DFT results

1. SrLaTiO4 in #42: r²SCAN+U energy of formation -3.41 eV/atom
2. NaSr2ReO6 in #14: DFT-r2SCAN energy of formation -2.53 eV/atom
3. NiMn2ReO6 in #146: r²SCAN+U energy of formation -1.75 eV/atom
4. Au2Ga2Bi in P-3m1: DFT-r2SCAN energy of formation -0.11 eV/atom
5. La2Cu9Cd8 in R-3m: DFT-r2SCAN energy of formation -0.10 eV/atom
6. U4Si2C3 in P4/mmm: DFT-PBE energy of formation -0.19 eV/atom
7. RbCeS2 in #166: DFT-r2SCAN energy of formation -2.14 eV/atom
8. Mg2Rh2IrBi in P-3m1: DFT-r2SCAN energy of formation -0.33 eV/atom
9. perovskite BaZrS3 in Pnma: r²SCAN+rVV10 energy of formation -2.16 eV/atom
10. PdICl in Pc: r²SCAN+rVV10 energy of formation -0.46 eV/atom
11. Ni2ZnAl in P4/mmm: DFT-r2SCAN energy of formation -0.47 eV/atom
12. Ti5Sn3C in #193: DFT-r2SCAN energy of formation -0.56 eV/atom